With r2SCAN+rVV10, we obtain for a surface O atom (bonded to Si, and to Hf of the adsorbate; 0.3 Å below the adsorbate-free surface's top heavy atom) beside the adsorbed product of the step Hf-O-H* + LaCp3 → Hf-O-La(C5H5)2* + CpH (earlier: HfCl4 binds at O-H and loses Cl as HCl, then H2O replaces the grafted group's Cl with OH, releasing HCl (three times)) on OH-terminated α-cristobalite SiO₂(101) bearing 4.9 single Si–OH groups per square nanometer (coverage 0.61 per nm²) (remark: the product may have lower forms) a bond length O-Si of 1.61 Å and a bond length O-Hf (to the adsorbate) of 1.94 Å.